Computed values

r²SCAN ΔSCF predicts that the metal atom (of those within 4 Å) whose 1s level changes most at interstitial H (charge +1) in am-InGaZnO4 (remark: not checked against measurements; a learned potential made the glass; some sites aren't minima in HSE06; some sites include a lasting rearrangement of the glass) has a Zn 2p binding energy shift scatter (1σ, 25 sites where the selected atom is Zn) of 0.31 eV.